We ran DD-RSH-CAM on a La(Mo) center in 2H-molybdenum disulphide [P63/mmc, no. 194] (remark: further charges may be stable) and found that its zero phonon line (electron capture at charge 0) is 1.09 eV, its relaxation energy (electron capture at charge 0) is 0.02 eV, its emission peak if radiative (electron capture at charge 0) is 1.07 eV and its emission width at 300 K (electron capture at charge 0) is 0.08 eV.
When a (100)-oriented surface of Ir2Si [Pnma, no. 62] (outermost layer Si, subsurface Ir) is calculated with r²SCAN, the work function is 4.94 eV.
We ran HSE on a (100)-oriented surface of ordered MgTe0.75S0.25 [Pmn21, no. 31] (outermost layer Mg, subsurface 2 Te, from the bulk band edges) and found that its ionization energy is 6.53 eV.
When a H(i) center in RuPS [P21/c, no. 14] is calculated with r2SCAN with HSE06 band edges, the transition level above valence band (+1/0) is 1.06 eV, the transition level below conduction band (+1/0) is 0.17 eV, the transition level above valence band (0/-1) is 1.17 eV and the transition level below conduction band (0/-1) is 0.06 eV.
We ran r2SCAN with HSE06 band edges on a Cl(O) center in MgSeO3 (magnesium selenite) [Pnma, no. 62] (Wyckoff 8d, x = 0.18, y = 0.08, z = 0.36) and found that its emission width at 300 K (hole capture at charge 0) is 0.65 eV.
When an As(Se) center in SrTeSe2 [Pm, no. 6] (2c lattice site at (-0.01, 0.25, 0.65) in reduced coordinates) is calculated with r2SCAN+rVV10 with HSE06 band edges, the unpaired electrons (charge 0) is 1 and the unpaired electrons (charge -1) is 0.00.
We ran r²SCAN on a (010)-oriented surface of TaW [Cmmm, no. 65] (outermost layer TaW, subsurface TaW) and found that its work function is 4.87 eV.
When a V(Al) center in AlAs (aluminum arsenide) is calculated with HSE (remark: v_Al can rearrange into a lower defect), the transition level above valence band (0/-1) is 0.74 eV, the transition level below conduction band (0/-1) is 1.35 eV, the transition level above valence band (-1/-2) is 1.05 eV, the transition level below conduction band (-1/-2) is 1.04 eV, the transition level above valence band (-2/-3) is 1.38 eV and the transition level below conduction band (-2/-3) is 0.72 eV.